Computed values

the aqueous cleavage of the Si-O bond of Si(OSiH3)(OH)2-OSiH3 (a cluster model of SiO2) by water (helped by NH4⁺), 3 further explicit waters, etchant at 1 mol/L, associative path
functional: ωB97M-V/SMD//B3LYP-D4
remark: this method missed its lab check; in ωB97M-V/SMD it lies below a neighboring minimum, so is no barrier from that side
Gibbs energy of the first transition state relative to the separated reactants (Si-O forms, 25 °C): 64.6 kJ/mol
Gibbs energy of the third transition state relative to the separated reactants (H transfer, 25 °C): 81.8 kJ/mol

aqueous-phase oxidation of Si(GeH₃)₃-GeH₃ (a cluster representing SiGe) at the Si-Ge bond by the HO₂⁻ ion, explicit solvation by 3 extra waters, 1 molar etchant, oxidation in more than one elementary step
functional: B3LYP-D4/C-PCM
remark: this method missed its lab check; ωB97M-V's barriers for Ge and SiGe are far above those from measured etch rates
Gibbs energy rise at 25 °C (between the two points that set ωB97M-V's barrier): 68.3 kJ/mol

reaction Ru(C6H6)(tmm)* → Ru(C6H6)* + tmm* on Ru(0001), tmm: trimethylenemethane
functional: optB88-vdW//rev-vdW-DF2
remark: this method puts whole depositions too far uphill
reaction energy (each species adsorbed separately): -2.84 eV

a Ge dangling bond (backed by two Ge and one O) near the interface of GeO2 on Ge(001), 0.9 Å into the Ge from interface 1, total charge 0, reaction: Ge-H + H′2 → Ge-H′ + HH′
functional: r²SCAN+rVV10 + transition-state theory with a kT/h prefactor
remark: one path at one site in one model; an end point may not be fully relaxed; more than one step, with one saddle converged; the path dips below its end; not checked against measurements
log10 of the zero-point-corrected reverse rate per second (at 125 °C): -20.1
log10 of the zero-point-corrected reverse rate per second (at 400 °C): -6.4